First-principles data

crystal, system, method, remark, result
"freestanding HfO2 membrane with (112) faces and 8 cation layers, derived from the tetragonal P42/nmc polymorph", "Miller indices based on a 3.6 × 3.6 × 5.2 Å unit cell, each surface carrying 3 extra O in peroxide form per 36 Å² cell", r2SCAN+rVV10, not checked against measurements; it may have no barrier to the lower form; only metastable, "effective coordination number in cation layer 1 (counted from the surface, mean of both faces) 7.0; effective coordination number in cation layer 2 (counted from the surface, mean of both faces) 6.5; effective coordination number in cation layer 3 (counted from the surface, mean of both faces) 7.4; effective coordination number in cation layer 4 (counted from the surface, mean of both faces) 6.4"
a free-standing (001) film of 6 cation layers cut from monoclinic (P21/c) ZrO2, with 1 × (O replaced by 2 Cl) on each face per 27 Å² cell, r2SCAN+rVV10, not checked against measurements, "effective coordination number in cation layer 1 (counted from the surface, mean of both faces) 5.4; effective coordination number in cation layer 2 (counted from the surface, mean of both faces) 7.0; effective coordination number in cation layer 3 (counted from the surface, mean of both faces) 6.7"
"freestanding Hf0.5Zr0.5O2 membrane with (100) faces and 16 cation layers, derived from the tetragonal P42/nmc polymorph", "Miller indices referred to a 3.6 × 3.6 × 5.2 Å cell, alternating Hf and Zr planes, clean surface", r2SCAN+rVV10, not checked against measurements, "effective coordination number in cation layer 1 (counted from the surface, mean of both faces) 5.6; effective coordination number in cation layer 2 (counted from the surface, mean of both faces) 6.6; effective coordination number in cation layer 3 (counted from the surface, mean of both faces) 6.1; effective coordination number in cation layer 4 (counted from the surface, mean of both faces) 6.65; effective coordination number in cation layer 5 (counted from the surface, mean of both faces) 6.35; effective coordination number in cation layer 6 (counted from the surface, mean of both faces) 6.7"